BiSbSTe2 [R3m] was studied in SevenNet-0+D3(BJ) (machine-learned potential), where its E$_{f}$ equals -0.28 eV/atom.